First-principles data

rhombohedral AuIrS2 (space group R-3m, #166) | PET-OMat-S (machine-learned potential) (remark: without LO-TO splitting) | top zone-centre optical mode 434 cm⁻¹
cubic Sr4O3 (space group P-43m, #215) | DFT-PBEsol | average volume per atom 25.7 Å³/atom
Heusler MgYZn2 | PET-MAD-S 1.6 (machine-learned potential) | E_f -0.35 eV atom⁻¹
CdHgZn2Se4 (space group Cm) | DFT-r2SCAN | computed Eg (direct) 0.795 eV
KLiNb2O6 (space group R3m) | AM05 | conduction-band effective mass 0.83 m0
orthorhombic Hf4CN (space group Cmmm, #65) | DFT-PBEsol | electrical resistivity at 300 K 23.2 micro-ohm cm
tetragonal Fe2CoGe (space group P4/mmm, #123), (100)-plane biaxial strain: -1% | DFT-PBEsol | lowest optical-branch frequency at the BZ center (negative for an imaginary mode) 157.1 cm⁻¹
trigonal Cd5ZnSe4Te2 (space group P3m1, #156) | PET-OMat-S (machine-learned potential) (remark: without LO-TO splitting) | top zone-centre optical mode 203 cm⁻¹
rhombohedral Mg3Y2O6 (space group R3m, #160) | DFT (LDA) (remark: doubtful) | mh* (harmonic average over directions) 2.401 m0
hexagonal V6Ge2P (space group P-62m, #189) | DFT-PBEsol (remark: without LO-TO splitting) | top zone-centre optical mode 506 cm⁻¹
tetragonal RbCoSe2 (space group I-4m2, #119) | PET-OMat-S (machine-learned potential) | lowest optical-branch frequency at the BZ center (negative for an imaginary mode) 78.14 cm⁻¹
Ba2MgS2I2 (space group I4/mmm) | DFT-PBEsol | average volume per atom 30.7 Å³/atom